Calculated properties

niobium molybdenum nitride NbMoN (P4/nmm)
functional: r2SCAN
ΔH_f: -0.90 eV atom⁻¹

lead hafnium selenide Pb2HfSe4 (I4/mmm)
functional: r2SCAN
ΔH_f: -0.80 eV atom⁻¹

yttrium tungsten boride YW2B6 (P6/mmm)
functional: r2SCAN
ΔH_f: -0.29 eV atom⁻¹

Rb2CsKAg4Se4 (C2/m)
functional: PET-OMat-S (machine-learned potential)
ΔH_f: -0.69 eV atom⁻¹

chromium nickel sulfide CrNi3S4 (P-43m)
functional: MACE-MPA-0 (machine-learned potential)
ΔH_f: -0.51 eV atom⁻¹

magnesium tantalum nitride Mg2TaN3 (C2/m)
functional: optB88-vdW
remark: doubtful: it includes the strain energy of another functional's geometry
ΔH_f: -1.36 eV atom⁻¹

TaWS2Se2 (P3m1)
functional: rVV10
ΔH_f: -0.79 eV atom⁻¹

delafossite CuAlO2 (R-3m)
functional: r2SCAN
ΔH_f: -2.29 eV atom⁻¹

Ti-Rh-Al compound TiRhAl2 (P4mm)
functional: OFR2
ΔH_f: -0.59 eV atom⁻¹

vanadium zirconium sulfide VZr2S6 (P-31m)
functional: BEEF-vdW
ΔH_f: -1.31 eV atom⁻¹

TlCdInI2Br4 (C2)
functional: TM
ΔH_f: -0.93 eV atom⁻¹

Sr2PdTeO6 (C2/m)
functional: r2SCAN
ΔH_f: -1.98 eV atom⁻¹